compound	case	functional	remark	intensity-weighted centroid of the harmonic frequencies [1/cm]
OH-terminated α-cristobalite SiO2(101) with 4.9 single Si-OH groups per nm²	band of the Si-O stretch of OH bonded to Si (mixed with the bend of OH bonded to Si; motion of the slab's own bonds; the higher in wavenumber of 2 such; 2 modes per cell) at the reacting site after the step O-Ru(C5H5)* + H2O + H2O → O-Ru(OH)* + CpH + H2O (earlier: RuCp2 binds at O-H and loses Cp as CpH), 1.6 nm² supercell	DFT-PBEsol	such values missed their lab check in r2SCAN+rVV10; the product may have lower forms	948